Calculated properties

## BaLa2Se4 (space group Cmcm, no. 63), evaluated at temperature T = 300 K
r²SCAN+rVV10 results
median free path (heat carriers): 6.6 nm
median speed (heat carriers): 1.6 km/s
median lifetime (heat carriers): 4.4 ps

## N7P3Sc2 (space group P-42_1m, no. 113)
r2SCAN results
remark: signs depend on the cell's orientation
second-harmonic coefficient (d14): -0.90 pm/V

## ClO3SeSm (space group Pnma, no. 62)
r2SCAN results
strongest Raman line: 866 cm-1
strongest Raman line percent of area: 27
strongest Raman line efficiency: 170 ×10⁻⁹ per cm per sr
total Raman efficiency: 640 ×10⁻⁹ per cm per sr
mean electronic permittivity: 3.17

## CuSe3SrY (space group Cmcm, no. 63)
r2SCAN results
remark: without LO-TO splitting
top optical phonon: 209 cm⁻¹